Computed values

| Compound | Space group | Case | Functional | Result |
|---|---|---|---|---|
| MnIr5 | Cmmm | - | r2SCAN meta-GGA | magnetic moment 0.35 μ_B/atom |
| Ca2Mg4Se3S3 | P2/m | 1 + 1 superlattice | DD-RSH-CAM | theoretical electronic band gap 3.93 eV |
| RhCr2 | Fd-3m | - | LDA+SOC | density of states within about 0.4 eV of the Fermi energy 0.929 states/eV per atom |
| WVO4 | Pmn21 | superlattice with 2/2 periodicity | r2SCAN meta-GGA | volume 11.5 Å³/atom |
| Co4PtHf | F-43m | - | SevenNet-0 (machine-learned potential) | incompressibility 205 GPa |
| FeAlLa2O6 | Fm-3m | superlattice with 1/1 periodicity | WC | density of states within about 0.4 eV of the Fermi energy 0.312 states/eV per atom; spin polarization around the Fermi energy -18.35 % |
| GaCd2Mg | Cmcm | - | DFT (PBEsol) | volume 20.0 Å³/atom |
| Ga2Co2Mn2TiZr | P-4m2 | superlattice with 2/2 periodicity | MACE-MPA-0 (machine-learned potential) | volume 13.6 Å³/atom |